Calculated properties

Task: estimate the GGA-PBEsol result for chalcostibite CuSbS2 (uniaxial [100] strain of +2.4%).
Answer: lowest q = 0 optical phonon frequency ν_opt (minus sign if imaginary) 32.74 cm-1

Task: estimate the HSE result for Sr2RuH6 (Fm-3m).
Answer: calculated band gap 3.67 eV

Task: estimate the MACE-MPA-0+D3(BJ) (machine-learned potential) result for CuNbO3 (C2/m) (-2% biaxial strain in the (001) plane) (remark: without LO-TO splitting).
Answer: maximum zone-center phonon frequency (no LO-TO splitting) 866 cm-1

Task: estimate the r²SCAN result for CaRu2Al3 (P4/mmm).
Answer: density ρ 5.452 g cm⁻³, mean NN distance 2.641 Å, lattice parameter a 3.086 Å, unit cell dimension c 10.34 Å and mean Ca-site bond distance (CN = 14) 3.258 Å

Q: What does GGA-PBEsol give for W2FeB2 (Immm)?
A: The incompressibility is 364 GPa.

Task: estimate the r²SCAN result for Mg5SSeTe3 (R3m) (uniaxial strain ∥ [0001]: +1.6%, transverse dimensions constant).
Answer: lowest q = 0 optical phonon frequency ν_opt (minus sign if imaginary) 30.05 cm-1, average high-frequency dielectric constant 4.662, n_avg (long-wavelength limit, mean over directions) 2.159 and Δn (ne − no) -0.005

Q: What does PET-OMat-S (machine-learned potential) give for Ga2AlBP4 (P3m1)?
A: The formation energy per atom is -0.27 eV per atom.

Q: What does vdW-DF2 give for CdHgTe2 (R3m)?
A: The formation energy per atom is -0.28 eV per atom.